Calculated properties

The O atom (of those within 4 Å) whose 1s level changes most at an O vacancy (charge 0) in a-InZnO (In:Zn = 1:1) was studied in LAK ΔSCF on r2SCAN geometries (remark: not checked against measurements; a learned potential made the glass; some sites may ionize in a larger cell; some sites aren't minima in HSE06; some sites include a lasting rearrangement of the glass), where its ΔBE(O 1s) vs. the defect-free film's O mean, avg. of the 7 sites bonded to 1 In + 3 Zn equals 0.12 eV.
Within HSE06, the Cd(Bi) defect in BiSbTe₃ (P2/m, no. 10) (ordered alloy, elemental reference states for all atomic chemical potentials) (remark: an unsure finite-size correction; not checked against measurements) is found to have a formation energy for EF in the middle of the band gap of -0.36 eV, a most stable charge state with the Fermi level at midgap of -1 e and an energy of formation for net charge -1 with the electron chemical potential at the VBM of -0.05 eV.
ZrS₂ under PtSSe (S-Pt-Se from the bottom), AbC AcB-stacked bilayer (atomic planes listed from the bottom, A/B/C for anions, layers strained to share one in-plane unit cell) was studied in rev-vdW-DF2 (remark: not checked against measurements), where its valence band maximum with respect to the top-surface vacuum level equals -5.588 eV and its conduction-band minimum (CBM) measured from the upper-surface vacuum level equals -4.864 eV.
Within optB88-vdW//rev-vdW-DF2, Rh(C₂H₄)₂(C5H7O2) on CH₃-precovered Rh(111) (6.4 CH₃ per nm²) (1.57 nm² cell, acac: acetylacetonate) (remark: a rough estimate, and no saddle; the path's top lies elsewhere) is found to have a penetration energy of the molecule through the preadsorbed layer vs. gas phase of 0.34 eV.
Within r²SCAN, the N(C)–P(C) complex in 4H-carborundum (P6₃mc, no. 186) (charge-state-specific ground-state geometry) (remark: not checked against measurements) is found to have a lowest principal value of the force dipole tensor at defect charge q = +1, Fermi level at the top of the valence band (positive when it dilates the crystal) of 11.3 eV, a second-largest principal value of the elastic dipole tensor Pij at q = +1 with the Fermi level at the valence band edge (positive sign for expansion) of 13.5 eV and a highest principal component of the elastic dipole tensor, P_max (charge state +1, Fermi level at the valence band maximum, positive for expansion of the host) of 16.8 eV.
Within r2SCAN ΔSCF on r2SCAN+rVV10 geometries, a C atom (in C7H11HfO2; bonded to 3 H and C) of the adsorbed product of the step O-Hf(MeCp)2(OMe)* + H2O → O-Hf(MeCp)(OH)(OMe)* + MeCpH (earlier: Hf(MeCp)2Me(OMe) binds at O-H and loses Me as CH4) on (101) surface of α-cristobalite SiO₂ with a single-silanol density of 4.9 nm⁻² (adsorbed at a surface density of 0.61 × 10¹⁴ per cm²) (remark: not checked against measurements; the product may have lower forms) is found to have a core-level C 1s binding-energy shift (relative to C bonded to 3 H and C in gaseous Hf(MeCp)2Me(OMe)) of 0.16 eV.
zinc at the coincidence-lattice interface between the (001) faces of W and TiN (1 solute per 0.80 nm², 8:9 surface unit cell match, twist angle 45°, TiN strain -0.2% and -0.2%) was studied in r²SCAN (remark: not checked against measurements; an idealized interface, with no sites tried inside the TiN), where its free-surface segregation energy in tungsten, solute on the W fracture surface, referenced to a bulk substitutional site (negative if bound) equals -2.81 eV.
Within binary-encounter-Bethe (BEB) theory on G0W0 levels//ωB97X-D3(BJ), gaseous MoCl(PMe3) (name: chloro(trimethylphosphine)molybdenum) (remark: not checked against measurements) is found to have a Maxwellian-averaged ionization rate coefficient at an electron temperature of 2 eV of 1.7e-15 m³/s, a Maxwellian-averaged ionization rate coefficient at an electron temperature of 3 eV of 9.8e-15 m³/s, a Maxwellian-averaged ionization rate coefficient at an electron temperature of 5 eV of 4.8e-14 m³/s and a Maxwellian-averaged ionization rate coefficient at an electron temperature of 10 eV of 2e-13 m³/s.
Within RPBE on r2SCAN geometries, Sc in solid solution in rhodium aluminide (RhAl) (Pm3̄m, no. 221) (chemical potentials bounded by the elemental phases or spontaneous vacancy formation, competing compounds not considered) (remark: the same calculation in r2SCAN missed its lab check) is found to have a Q (V_Al mechanism, equilibrium, Rh-rich, from the most stable site) of 2.00 eV and an equilibrium activation energy for diffusion by the Al vacancy mechanism, relative to its most stable site (Al-rich limit) of 3.59 eV.
Within DD-PBE0, H at an interstitial site in amorphous In-Sn oxide (In:Sn = 9:1 at. ratio) (sample #4, 153 atoms) (remark: a learned potential made the glass; the activation energy is too high, to judge by measurements on In-Ga-Zn oxides) is found to have a long-range Em from the lowest-energy site in the +1 charge state of 1.14 eV.
the reaction MoCp2Cl2(g) + 5/4 H2O(g) → Mo(s) + 7/4 CpH(g) + 5/4 CO(g) + 2 HCl(g) was studied in rev-vdW-DF2 (remark: this method missed its lab check, putting depositions too far uphill), where its ΔE_rxn (electronic) equals 3.14 eV, its Gibbs free energy of reaction at 200 °C and 1 bar partial pressure of each gas equals 0.67 eV, its Gibbs free energy of reaction at 300 °C and 1 bar partial pressure of each gas equals 0.23 eV and its Gibbs free energy of reaction at 400 °C and 1 bar partial pressure of each gas equals -0.21 eV.
a vacancy of Pt beside an adatom of H in free-standing monolayer 1T-PtSe2 was studied in rev-vdW-DF2 (remark: depends on the cell's size; the same atoms are lower as another defect; not checked against measurements), where its association energy (positive means attraction) for neutral defects equals 1.20 eV.
Within PBE0-D3(BJ) on r2SCAN+rVV10 geometries, the reaction Hf-O + NH3 → Hf-NH2 + H-O of one molecule with one Hf-O bond in HfAl₂O₅ glass (for one 2.12 Å bond chosen as representative, with 6 O around the Hf under attack and 2 Al plus 1 Hf around the leaving O, at 117° and 132° to the bond) (remark: the same calculation in r2SCAN+rVV10 missed its lab check on reaction energies; a learned potential made the glass; other bonds change too; the search is unsure in glasses with a metal; the attacked bond doesn't fully break) is found to have a ΔrE relative to the infinitely separated molecule and glass, negative if exoergic of 1.76 eV.
2H-MoS2 (P63/mmc) with Ge on 2.08% of the S sites (7.7×10²⁰ cm⁻³) (bulk layered crystal, periodic array of neutral dopants, at the undoped r2SCAN+rVV10 lattice, no spin-orbit coupling) was studied in LAK on r2SCAN+rVV10 geometries (remark: not checked against measurements), where its calculated undoped band-gap energy Eg0 equals 1.080 eV and its calculated HOMO–LUMO gap of the doped supercell over the sampled k-points equals 0.269 eV.
the binding of C₆H₄O₂²⁻ to [Sc(H₂O)₇]³⁺ in water to give [Sc(C₆H₄O₂)(H₂O)₄]⁺ and 3 H₂O (ligand, in any protonation state: catecholate) was studied in ωB97M-V/SMD//B3LYP-D4 with 12 explicit outer waters (remark: this method missed its lab check; the method's mean absolute error on like measurements is 2.5 log units), where its log10 K_assoc at T = 25 °C equals 21.1 and its standard free energy of reaction (ΔG°_r, 25 °C) equals -120.2 kJ mol⁻¹.
Within HSE06, C on O's site next to Sc on Hf's site in HfZrO4 (Pc) (polar orthorhombic phase, Hf and Zr in alternate (001) planes, charge 0, spin 1/2, on the O site with 2 Hf and 1 Zr at a mean 2.11 Å, about C1 symmetry, nucleus: O with 2 Zr at 2.12 to 2.25 Å, 1 Sc at 2.14 Å and 1 Hf at 2.21 Å, 2.75 Å from the atom with the most spin) (remark: this charge is never the stable one) is found to have an oxygen-17 hyperfine interaction tensor eigenvalue closest to zero of -9.65 MHz, a ¹⁷O principal hyperfine coupling constant (middle by magnitude) of -9.86 MHz, a ¹⁷O principal hyperfine coupling constant (largest in magnitude) of -24.2 MHz and a core-polarization contribution to the ¹⁷O isotropic hyperfine coupling constant of 3.57 MHz.
Within PBEsol on HSE06 geometries, the Si(B)–V(B) complex in h-boron nitride (at the measured lattice, charge -3, spin 1/2, about C1 symmetry, nucleus: N with 2 B at 1.38 to 1.39 Å, 2.56 Å from the atom with the most spin) is found to have a ¹⁴N isotropic hyperfine coupling constant of 6.76 MHz, a nitrogen-14 anisotropic hyperfine parameter (A∥ − a)/2 of 0.98 MHz, a CQ(¹⁴N) of -2.07 MHz and a N↑ − N↓ in the atom's Voronoi cell of 0.023 electrons.
Within HISS, the V(As)–Hᵢ complex in cubic gallium monoarsenide (net spin moment: 1 μB for charge +1, 0 μB for charge 0) (remark: one charge is never the lowest (negative U); one vibration describes it poorly; other motions may carry the capture; from an extrapolated curve; such barriers missed their lab check, and real ones can be far lower) is found to have a Marcus barrier height for electron trapping at the defect with charge +1 of 0.02 eV.
Mo on Al's site in Al2SbAs (P-4m2) (an ordered alloy) was studied in r2SCAN+rVV10 with HSE06 band edges (remark: such peaks were too low in GaN), where its emission peak energy for radiative hole capture in charge state 0 equals 0.47 eV.
Within r2SCAN molecular dynamics, one impact of a neutral 25 eV Ar atom on clean Cu(100) surface (θ = 0°, trajectory passing 0.95 Å from one outermost Cu and 1.75 Å from a second outermost Cu, substrate at 0 K) (remark: one trajectory, not a mean) is found to have a final kinetic energy Ek of the atoms left behind after a 213 fs simulation of 5.93 eV, a net potential energy gained by the end of the 213 fs simulation of 6.44 eV and a dissipated energy E_diss from damping that mimics the surrounding solid (end of run, 213 fs) of 9.27 eV.
Within r2SCAN+rVV10, an isolated slab with 8 metal-atom layers built from bulk ferroelectric Pca21 HfO₂ in the (011) orientation (polar direction [001], 1×2 periodicity, OH⁻/H⁺ adsorbed on the positive/negative surface, 3 of each ion per 74 Å² cell) (remark: not checked against measurements; it may have no barrier to the lower form; only metastable) is found to have a relative polar displacement (film center/bulk, along P_bulk) of 141 % and an abs. IP polar displacement, cations vs. anions, film center of 0.273 angstrom.
The Y(Ge) defect in alpha-quartz germanium(IV) oxide (P3₁21, no. 152) (charge +2, spin 3/2, about C1 symmetry, nucleus: Ge with 4 O at 1.74 to 1.79 Å, 1.79 Å from the atom with the most spin) was studied in HSE06 (remark: a lower, rearranged state exists; a state with opposed spins is lower; the ground state is unsure; the sign means little, as η is near 1), where its nuclear quadrupole coupling constant CQ of ⁷³Ge equals 11.2 MHz and its asymmetry parameter of the electric-field-gradient (EFG) tensor equals 0.90.
A random distribution of Ni on the Al sublattice of aluminium (Al) (Fm3̄m, no. 225) (2.9 for every 100 atomic sites of the perfect crystal) was studied in PBEsol, where its typical Ni–Ni nearest-neighbor distance equals 4.31 angstrom, its typical nearest-neighbor distance from Ni to Al equals 2.68 angstrom and its typical Al–Al nearest-neighbor distance equals 2.80 angstrom.
Within r2SCAN ΔSCF, a Zn atom (with a share of the trapped electrons; neighbours O at 1.99, 2.03 and 2.13 Å; nearest metal Zn at 2.63 Å; 1.54 Å from the defect) at an O vacancy (charge 0; the missing O was bonded to 1 Ga and 3 Zn; nearest metals Zn at 1.5 Å, Zn at 1.6 Å, Zn at 1.9 Å, Ga at 1.9 Å and Zn at 3.7 Å) in a-GaZnO (Ga:Zn = 1:1) (remark: not checked against measurements; a learned potential made the glass) is found to have a Zn 2p core-level shift (CLS) from the mean Zn binding energy in the pristine film of 0.48 eV.
Within r2SCAN+rVV10, SiH3(NMe2) adsorbed on diamond(111), with one H on each top C atom (adsorbed as the whole molecule, 1.14 per square nanometre) is found to have an energy cost of deforming the surface to its adsorbed geometry of 0.00 eV, a molecular deformation energy on adsorption of 0.00 eV, an interaction energy (E_int) of the distorted fragments, adsorbate and surface of -0.40 eV and a nonlocal dispersion component of E_ads of -0.31 eV.
the dissociation of adsorbed CH₃CH₂I into C₂H₅* and I* on Ru(0001) bearing 2.9 trimethylenemethane per nm² (1.02 nm² cell, tmm: trimethylenemethane) was studied in optB88-vdW//rev-vdW-DF2 (remark: not checked against measurements), where its ΔEr (each adsorbed species calculated separately) equals -1.15 eV.
the elementary step CHC(CF₃)O* + O* → CC(CF₃)O* + OH* on Ir(100) was studied in RPBE//rev-vdW-DF2, where its barrier height from the separately adsorbed reactants equals 0.77 eV.
Within G0W0 from r2SCAN + r2SCAN relaxation energies, Bi on Si's site in ZrSiO4 (I41/amd) (remark: spin-orbit coupling matters here, and is left out; the host's gap may be too narrow; not converged with the cell's size; not checked against measurements) is found to have an ε(0/+) − Ev of 2.51 eV and an ε(-/0) − Ev of 3.01 eV.
the gas-phase reaction GaF₃ + CH₃CH₂OH → Ga(CH₃CH₂O)F₂ + HF was studied in PBE0-D3(BJ)//ωB97X-D3(BJ), where its enthalpy of reaction at 298 K equals 13.9 kJ mol⁻¹.
The In(Ta) defect in tantalum(IV) carbide (TaC) (Fm3̄m, no. 225) was studied in r²SCAN (remark: not checked against measurements), where its dissolution energy of In with elemental bulk In and Ta as reference states equals 4.98 eV.
Within PBEsol, interstitial Mo diffusion in theta-aluminum(III) oxide (path: the lowest for long-range travel along one line, charge +2) (remark: a rival form or path lies close; not checked against measurements) is found to have a migration volume ΔVm = ∂Em/∂P of 4.4 Å3.
An N atom (in C2H6N; bonded to 2 C, and to 2 W of the surface; one of 2 alike) of the adsorbed product of the step Ti(NMe2)3* → Ti(NMe2)2* + NMe2* (earlier: Ti(NMe2)4 dissociates at its bond to NMe2) on clean W(110) surface (adsorbed at a surface density of 0.88 × 10¹⁴ per cm²) was studied in r2SCAN+rVV10 (remark: the product may have lower forms), where its d_N-C equals 1.47 angstrom, its shortest N–W bond length to the surface equals 2.18 angstrom, its maximum bond length r_max(N–W_surf) equals 2.23 angstrom and its height z (z = 0 at the top heavy atom of the adsorbate-free surface) equals 1.8 angstrom.